Simulation summary

In8AuCu3 (Pm-3m) | GGA-PBEsol (remark: doubtful) | energy of mixing from AuIn2 and CuIn2 in the Fm-3m structure -0.376 meV/atom